DFT results

crystal, space group, system, theory, result
SrPF₆Cl, "P4/nmm, #129", "gap: G0W0, wavelength: 157, thickness: 500", G0W0 from r²SCAN, "theoretical E_g (G0W0, target gap for shifting the spectrum) 10.09 eV"
arsenic dioxide, "Pnma, #62", -, G0W0 from r²SCAN, "theoretical E_g (G0W0, target gap for shifting the spectrum) 6.77 eV; quasi-particle gap from single-shot GW 6.77 eV"
K₄SeS, "P4/mmm, #123", "gap: G0W0, wavelength: 589, thickness: 500", G0W0 from r²SCAN, "theoretical E_g (G0W0, target gap for shifting the spectrum) 4.15 eV"
MgTeCl₆, "R3, #146", -, G0W0 from r²SCAN, "theoretical E_g (G0W0, target gap for shifting the spectrum) 4.96 eV; quasi-particle gap from single-shot GW 4.96 eV"